Simulation summary

SevenNet-l3i5 (machine-learned potential) gives manganese substituting for cadmium in B1 CdS (1 out of 16) a substitution energy of -0.01 eV.

GGA-PBEsol predicts that zinc substituting for gallium in GaKF$_4$ in I$\bar{4}$m2 (1 out of 5) has a substitution energy of 3.76 eV.

GGA-PBEsol gives germanium substituting for aluminum (site 2 of 2) in Al$_2$Ga$_4$InSb$_7$ in P1 (1 out of 4) (remark: doubtful: it includes the strain energy of another functional's geometry) a substitution energy of 0.86 eV.

GGA-PBE predicts that tin substituting for aluminum in C11b AlCr$_2$ (1 out of 9) has a substitution energy of 1.12 eV.

GGA-PBEsol gives phosphorus substituting for germanium (site 1 of 3) in ordered Si$_{0.5}$Ge$_{0.375}$Sn$_{0.125}$ in P3m1 (1 out of 12) a substitution energy of 0.34 eV.

GGA-PBEsol gives selenium substituting for chlorine (site 4 of 4) in Zr$_6$Ba$_2$BCl$_{17}$ in I4/m (1 out of 17) (remark: doubtful) a substitution energy of 2.22 eV.

PET-MAD-S 1.6 (machine-learned potential) predicts that arsenic substituting for antimony in BiLa$_4$Sb in I4mm (1 out of 5) has a substitution energy of -0.24 eV.

SevenNet-0 (machine-learned potential) predicts that P substituting for O (next to 3 Cd and 3 Zn) in MgCdZnO3 in P3m1 (1 in 12) has a substitution energy of 3.70 eV.

rev-vdW-DF2 gives iodine substituting for sulfur in Pb$_3$S$_2$Se in I4/mmm (1 out of 10) a substitution energy of 0.52 eV.

PET-OMAD-S (machine-learned potential) predicts that bromine substituting for selenium in PdSbSe in P2$_1$3 (1 out of 8) has a substitution energy of 0.42 eV.

PET-OMat-S (machine-learned potential) gives As substituting for Ge in Ta2W2GeSi7 in Cm (1 in 4) a substitution energy of -0.15 eV.

r²SCAN gives antimony substituting for tellurium in AlAgTe$_2$ in R$\bar{3}$m (1 out of 14) (remark: doubtful: it includes the strain energy of another functional's geometry) a substitution energy of 1.14 eV.

r²SCAN predicts that antimony substituting for phosphorus in Ru$_2$LaP$_2$ in I4/mmm (1 out of 10) has a substitution energy of 1.58 eV.

GGA-PBEsol gives Ga substituting for Si (6-fold site) in SnSi3O8 in Immm (1 in 12) (remark: doubtful: it includes the strain energy of another functional's geometry) a substitution energy of 3.94 eV.

LDA gives gallium substituting for silicon (site 1 of 2) in 4H-SiC in P6$_3$mc (1 out of 16) (remark: doubtful: it includes the strain energy of another functional's geometry) a substitution energy of 2.63 eV.

r²SCAN predicts that As substituting for Sb in SrCuSb in P63/mmc (1 in 8) (remark: doubtful) has a substitution energy of -0.19 eV.